Computed values

the gas-phase reaction Li(OMe) → Li + OMe was studied in ωB97M-V//PBE0-D3(BJ) (remark: not checked against measurements), where its bond dissociation enthalpy at 298 K equals 372.9 kJ/mol, its Gibbs energy of reaction at 298 K and 1 bar equals 337 kJ/mol, its Gibbs energy of reaction at 500 K and 1 bar equals 312 kJ/mol and its Gibbs energy of reaction at 700 K and 1 bar equals 287 kJ/mol.

the gas-phase reaction SnCl3(hfac) → SnCl3 + hfac (hfac: hexafluoroacetylacetonato) was studied in ωB97M(2)//PBE0-D3(BJ) (remark: not checked against measurements), where its bond dissociation enthalpy at 298 K equals 305.7 kJ/mol.

the gas-phase reaction SiCl2(thf) → SiCl2 + THF (thf: tetrahydrofuran) was studied in ωB97M-V//PBE0-D3(BJ) (remark: not checked against measurements), where its bond dissociation enthalpy at 298 K equals 79.2 kJ/mol, its Gibbs energy of reaction at 298 K and 1 bar equals 29 kJ/mol, its Gibbs energy of reaction at 500 K and 1 bar equals -5 kJ/mol and its Gibbs energy of reaction at 700 K and 1 bar equals -39 kJ/mol.

Within CCSD(T)//PBE0-D3(BJ), the gas-phase reaction GaEt → Ga + Et (remark: not checked against measurements) is found to have a bond dissociation enthalpy at 298 K of 236.8 kJ/mol.

Within r2SCAN-D4//PBE0-D3(BJ), the gas-phase reaction AgCl(OH2) → AgCl + H2O (remark: not checked against measurements) is found to have a bond dissociation enthalpy at 298 K of 82.6 kJ/mol.

the gas-phase reaction MgCp2(NH2Me) → MgCp2 + MeNH2 was studied in PBE0-D3(BJ) (remark: not checked against measurements), where its bond dissociation enthalpy at 298 K equals 49.8 kJ/mol and its reaction entropy at 298 K and 1 bar equals 138 J/(mol K).

Within ωB97M(2)//PBE0-D3(BJ), the gas-phase reaction ZnMe(iBu) → ZnMe + iBu (remark: the same calculation in ωB97M-V missed its lab check) is found to have a bond dissociation enthalpy at 298 K of 300.1 kJ/mol.

the gas-phase reaction Cr(PF3)5 → Cr(PF3)4 + PF3 was studied in r2SCAN-D4//PBE0-D3(BJ) (remark: this method missed its lab check), where its bond dissociation enthalpy at 298 K equals 182.5 kJ/mol.

the gas-phase reaction Al(OH) → Al + OH was studied in r2SCAN-D4//PBE0-D3(BJ) (remark: not checked against measurements), where its bond dissociation enthalpy at 298 K equals 532.1 kJ/mol.

the gas-phase reaction SiMe3(Me-amd) → SiMe2(Me-amd) + Me (Me-amd: N,N'-dimethylacetamidinato) was studied in r2SCAN-D4//PBE0-D3(BJ), where its bond dissociation enthalpy at 298 K equals 324.3 kJ/mol.

the gas-phase reaction SnF(OH)3 → Sn(OH)3 + F was studied in ωB97M(2)//PBE0-D3(BJ), where its bond dissociation enthalpy at 298 K equals 472.5 kJ/mol.

the gas-phase reaction SiMe3(NEtMe) → SiMe2(NEtMe) + Me was studied in CCSD(T)//PBE0-D3(BJ), where its bond dissociation enthalpy at 298 K equals 375.8 kJ/mol.

Within CCSD(T)//PBE0-D3(BJ), the gas-phase reaction HfF4(PH3) → HfF4 + PH3 (remark: not checked against measurements) is found to have a bond dissociation enthalpy at 298 K of 39.2 kJ/mol.

the gas-phase reaction Co(MeCp)(cod) → Co(cod) + MeCp (cod: 1,5-cyclooctadiene) was studied in r2SCAN-D4//PBE0-D3(BJ) (remark: not checked against measurements), where its bond dissociation enthalpy at 298 K equals 388.9 kJ/mol.

Within ωB97M(2)//PBE0-D3(BJ), the gas-phase reaction BeMe2 → BeMe + Me (remark: not checked against measurements) is found to have a bond dissociation enthalpy at 298 K of 390.0 kJ/mol.

the gas-phase reaction Sb(NHtBu)3 → Sb(NHtBu)2 + NHtBu was studied in CCSD(T)//PBE0-D3(BJ) (remark: not checked against measurements), where its bond dissociation enthalpy at 298 K equals 261.2 kJ/mol.